First-principles data

Q: What does r²SCAN-D4//ωB97X-D3(BJ) give for gaseous WSF⁺ (triplet, cation of: fluorosulfidotungsten) (remark: the singlet is spin-contaminated, so the true gap is probably about twice this)?
A: The singlet–triplet electronic energy gap (E_S − E_T) is 0.23 eV.

Task: estimate the r²SCAN-D4//ωB97X-D3(BJ) result for gaseous MnO2Cl (name: chlorodioxomanganese) (remark: the singlet is spin-contaminated, so the true gap is probably about twice this; a ground state's spin is unsure).
Answer: singlet–triplet electronic energy gap (E_S − E_T) 0.21 eV

Task: estimate the B2GP-PLYP-D3(BJ)//ωB97X-D3(BJ) result for gaseous NbO(NH2) (name: amidooxoniobium) (remark: the singlet is spin-contaminated, so the true gap is probably about twice this).
Answer: singlet–triplet electronic energy gap (E_S − E_T) 0.17 eV

Task: estimate the B2GP-PLYP-D3(BJ)//ωB97X-D3(BJ) result for gaseous TiBr⁺ (triplet, cation of: titanium monobromide) (remark: the singlet is spin-contaminated, so the true gap is probably about twice this).
Answer: singlet–triplet electronic energy gap (E_S − E_T) 0.42 eV

Task: estimate the r²SCAN-D4//ωB97X-D3(BJ) result for gaseous Co(NH2)(chd) (name: amido(1,3-cyclohexadiene)cobalt) (remark: a ground state's spin is unsure).
Answer: singlet–triplet electronic energy gap (E_S − E_T) 0.03 eV

Q: What does B2GP-PLYP-D3(BJ)//ωB97X-D3(BJ) give for gaseous RuH⁻ (triplet, anion of: ruthenium monohydride) (remark: the singlet is spin-contaminated, so the true gap is probably about twice this)?
A: The singlet–triplet electronic energy gap (E_S − E_T) is 0.33 eV.

Q: What does ωB97M-V//ωB97X-D3(BJ) give for gaseous V(OiPr)2⁻ (triplet, anion of: diisopropoxovanadium) (remark: the singlet is spin-contaminated, so the true gap is probably about twice this)?
A: The singlet–triplet electronic energy gap (E_S − E_T) is 0.45 eV.

Task: estimate the B2GP-PLYP-D3(BJ)//ωB97X-D3(BJ) result for gaseous SiH3OO⁺ (triplet, cation of: silylperoxyl radical) (remark: the singlet is spin-contaminated, so the true gap is probably about twice this; the ion is at best metastable).
Answer: singlet–triplet electronic energy gap (E_S − E_T) 0.44 eV

Q: What does B2GP-PLYP-D3(BJ)//ωB97X-D3(BJ) give for gaseous MoCl3(NEtMe) (name: trichloro(ethylmethylamido)molybdenum) (remark: the singlet is spin-contaminated, so the true gap is probably about twice this)?
A: The singlet–triplet electronic energy gap (E_S − E_T) is 0.30 eV.

Q: What does ωB97M-V//ωB97X-D3(BJ) give for gaseous RuCl2(OH)⁺ (triplet, cation of: dichloro(hydroxo)ruthenium) (remark: the singlet is spin-contaminated, so the true gap is probably about twice this)?
A: The singlet–triplet electronic energy gap (E_S − E_T) is 0.31 eV.

Task: estimate the PBE0-D3(BJ)//ωB97X-D3(BJ) result for gaseous TiCp(NMe2) (name: (cyclopentadienyl)(dimethylamido)titanium) (remark: the singlet is spin-contaminated, so the true gap is probably about twice this).
Answer: singlet–triplet electronic energy gap (E_S − E_T) 0.31 eV

Task: estimate the ωB97M-V//ωB97X-D3(BJ) result for gaseous ScCp2⁻ (triplet, anion of: bis(cyclopentadienyl)scandium) (remark: the singlet is spin-contaminated, so the true gap is probably about twice this; a ground state's spin is unsure; more diffuse functions might bind the anion more; the ion is at best metastable).
Answer: singlet–triplet electronic energy gap (E_S − E_T) 0.03 eV

Task: estimate the ωB97M-V//ωB97X-D3(BJ) result for gaseous Nb(NMe2)2⁻ (triplet, anion of: bis(dimethylamido)niobium) (remark: the singlet is spin-contaminated, so the true gap is probably about twice this).
Answer: singlet–triplet electronic energy gap (E_S − E_T) 0.38 eV

Q: What does r²SCAN-D4//ωB97X-D3(BJ) give for gaseous Ni(EtCp)2 (name: bis(ethylcyclopentadienyl)nickel) (remark: the singlet is spin-contaminated, so the true gap is probably about twice this)?
A: The singlet–triplet electronic energy gap (E_S − E_T) is 0.34 eV.

Q: What does B2GP-PLYP-D3(BJ)//ωB97X-D3(BJ) give for gaseous Se2 (name: diselenium) (remark: the singlet is spin-contaminated, so the true gap is probably about twice this)?
A: The singlet–triplet electronic energy gap (E_S − E_T) is 0.24 eV.

Q: What does PBE0-D3(BJ)//ωB97X-D3(BJ) give for gaseous MoO(OEt)⁺ (triplet, cation of: ethoxooxomolybdenum) (remark: the singlet is spin-contaminated, so the true gap is probably about twice this)?
A: The singlet–triplet electronic energy gap (E_S − E_T) is 0.29 eV.